First-principles data

OH-terminated amorphous HfO2 (6.7 OH nm⁻²), ZrCl4 adsorbed on a full inhibitor layer of aniline (bound by aniline + OH* → C6H6N* + H2O; 4.2 per nm²), A = 1.19 nm² per cell; rev-vdW-DF2//r²SCAN+rVV10 (remark: not checked against measurements; one patch of a glass that a learned potential made); molecular adsorption energy (negative if bound): -0.49 eV